Simulation summary

## GaCr₂C (112̄0) surface (R3̄m), 7.1 Å slab
SevenNet-0 (machine-learned potential) results
surface energy per unit area: 2.52 J m-2

## Rh₂MnTeO₈ (P2/m), neutral Heᵢ, 24-atom supercell, elemental reference states
HSE06 results
remark: doubtful: it includes the strain energy of another functional's geometry
E_form: 2.00 eV